DFT results

GaLaSrO$_{4}$ [#107], using the SrLaAlO$_{4}$ cell parameters by HSE06 => calculated band gap E$_{g}$ 4.7 eV